First-principles data

Q: What does LDA (VWN) give for rocksalt OZn (under +5.4% shear between [110] and [001])?
A: The computed band gap E_g is 0.83 eV.
As measured, unstrained OZn (hexagonal) has a band gap of 3.2 eV (300 K, direct).

Q: What does GGA-PBEsol give for O8SiSn6 (space group F-43m, no. 216) (pressure: 10 GPa)?
A: The lowest q = 0 optical phonon frequency ν_opt (minus sign if imaginary) is -97.96 1/cm.

Q: What does revTPSS give for ordered HgS0.25Se0.5Te0.25 (space group P4/mmm, no. 123)?
A: The formation energy is -0.03 eV per atom.

Q: What does PET-OMAD-S+D3(BJ) (machine-learned potential) give for Au3VSSe3 (space group R3m) (on the lattice of Ag3VSSe3)?
A: The lowest q = 0 optical phonon frequency ν_opt (minus sign if imaginary) is 27.09 1/cm.

Task: estimate the r2SCAN meta-GGA result for B2CaHfO6 (space group R-3c, no. 167) (ε_biax = -2.4% in the (0001) plane).
Answer: static relative permittivity 10.3

Task: estimate the r2SCAN meta-GGA result for CdMgS3Zn (space group P1, no. 1).
Answer: volume 22.4 Å³/atom

Q: What does MACE-MPA-0+D3(BJ) (machine-learned potential) give for Mg6SeTe5 (space group R3, no. 146)?
A: The elastic stiffness c44 is 10.60 GPa, the isotropic Poisson ratio (VRH) is 0.363, the v_L (polycrystal) is 3.933 km/s, the transverse sound velocity v_t of the polycrystalline aggregate is 1.822 km/s and the Debye temperature from elastic constants is 193.0 K.

Task: estimate the GGA-PBEsol result for Mo2Ru5W (space group Fmm2, no. 42).
Answer: mean density of states in a window of roughly ±0.2 eV centred on E_F 0.781 states/eV per atom, modulus of rigidity (Hill average) 155.8 GPa, Young's modulus (Voigt–Reuss–Hill average) 402.0 GPa, isotropic Poisson ratio (VRH) 0.290, v_L (polycrystal) 6.377 km/s and transverse sound velocity v_t of the polycrystalline aggregate 3.467 km/s

Q: What does PET-OMAD-S (machine-learned potential) give for Ti6Si2As (space group P-62m)?
A: The B_0 is 141 GPa.

Q: What does r2SCAN meta-GGA give for F7Na3Ti (space group R3m, no. 160)?
A: The formation energy is -3.30 eV per atom.

Q: What does DFT-LDA give for In2SSi (space group R-3m, no. 166) (remark: doubtful: it includes the strain energy of another functional's geometry)?
A: The formation energy is -0.10 eV per atom.

Task: estimate the MACE-MPA-0 (machine-learned potential) result for Ta2W2CN3 (space group Pm).
Answer: lowest q = 0 optical phonon frequency ν_opt (minus sign if imaginary) 102.0 1/cm

Task: estimate the r2SCAN meta-GGA result for CaF6Ni (space group R-3, no. 148) (uniaxial strain ∥ [1-100]: +1.5%).
Answer: lowest q = 0 optical phonon frequency ν_opt (minus sign if imaginary) 116.4 1/cm, average ε_∞ 2.690 and direction-averaged n(0) 1.640

Task: estimate the PET-OMat-S (machine-learned potential) result for Si3GeO8 (space group Pmmm).
Answer: average κ_L at 300 K 41.42 W m-1 K-1 and average lattice thermal conductivity of the isotopically pure crystal at 300 K 42.57 W m-1 K-1

Task: estimate the r2SCAN meta-GGA result for Al2LuSi2 (space group P-3m1, no. 164).
Answer: lowest q = 0 optical phonon frequency ν_opt (minus sign if imaginary) 152.6 1/cm

Q: What does PBEsol+D3(BJ) give for BiLiOSr2 (space group P4/mmm, no. 123) (remark: without LO-TO splitting)?
A: The highest phonon wavenumber at q = 0 (without LO–TO splitting) is 301 1/cm.

Q: What does r2SCAN-L give for hexagonal FeTe (space group P63/mmc)?
A: The computed band gap E_g is 0.00 eV.

Q: What does GGA-PBEsol give for CaNiAg (space group Imma)?
A: The volume is 17.8 Å³/atom.

Q: What does GGA-PBEsol give for CuPS3 (space group P42/mnm) (+1.2% uniaxial strain along [001])?
A: The volume is 20.4 Å³/atom.

Q: What does DD-PBE0 give for MgO (space group P42/mnm, no. 136)?
A: The computed band gap E_g is 6.70 eV.
In the lab, MgO (rock-salt, Fm-3m) shows a band gap of 7.8 eV (approximate).

Task: estimate the SOGGA11 result for AlBLi2Se4 (space group I-4, no. 82) (remark: doubtful: it includes the strain energy of another functional's geometry).
Answer: formation energy -0.73 eV per atom

Task: estimate the GGA-PBEsol result for Ta8Al (space group I4/mmm) (remark: without LO-TO splitting).
Answer: highest phonon wavenumber at q = 0 (without LO–TO splitting) 300 1/cm

Task: estimate the DFT-LDA result for AgTi (space group Pmma, no. 51).
Answer: magnetic moment 0.29 μB/atom

Q: What does r2SCAN+D3(BJ)-ATM+SOC give for ordered Cd0.625Hg0.375S (space group P3m1, no. 156) (ε_biax = -3% in the (0001) plane)?
A: The volume is 24.4 Å³/atom.